Computed values

Q: What does B3LYP give for Ba₃Hf₂O₇ (I4/mmm) (remark: without LO-TO splitting)?
A: The highest optical phonon frequency at Γ is 657 cm^-1.